SiCl2* → SiCl* + Cl* on Si-terminated Mo3Si(110) with 4.4 Cl nm⁻² preadsorbed, cell cross-section 1.35 nm^2 by rev-vdW-DF2 -> Si-Cl separation at the saddle point for the dissociating bond 3.26 Å, imaginary frequency of the transition state (magnitude, rigid slab) 72 cm^-1, q_Bader(ads) at the TS -0.56 e, zero-point vibrational energy correction to the forward reaction barrier -0.02 eV